Calculated properties

Al adatom on Al-terminated L12 Al3Sc(210), ideal cut, lowest-energy termination by PBEsol + transition-state theory with r2SCAN vibrations (remark: the same calculation in r2SCAN missed its lab check on pure metals' adatoms; the barrier is too low for transition-state theory; this ideal face wouldn't be stable in equilibrium) => log₁₀(D∥ / cm² s⁻¹) of the defect at 300 °C, parallel to [001] -3.8